## Pm-3m MgPd(110) on top of Cmcm ZrSi$_{2}$(001)
r²SCAN+rVV10 results
W$_{sep}$: 2.44 J/m2
shortest nearest-neighbour distance across the interface: 2.32 Å
work function of MgPd minus that of ZrSi$_{2}$: -0.210 eV

## In0.0625Al0.0625Ga0.875Sb/AlSb on GaSb(001)
HSE06 with spin–orbit coupling results
ΔE$_{c}$ (AlSb relative to In$_{0.0625}$Al$_{0.0625}$Ga$_{0.875}$Sb): 0.434 eV
ΔE$_{v}$ (In$_{0.0625}$Al$_{0.0625}$Ga$_{0.875}$Sb relative to AlSb): 0.439 eV
computed band gap E$_{g}$ of In$_{0.0625}$Al$_{0.0625}$Ga$_{0.875}$Sb: 0.583 eV
computed band gap E$_{g}$ of AlSb: 1.46 eV

## P63/m Si3N4(11-20) on P212121 BaGeO3(001)
r²SCAN+rVV10 results
W$_{sep}$: 2.00 J/m2
shortest nearest-neighbour distance across the interface: 1.67 Å
interfacial dipole shift: 2.51 eV

## CuZn2AlSe4 in I-42m
r²SCAN+rVV10 results
shear modulus μ: 30 GPa
Young's modulus of elasticity: 80 GPa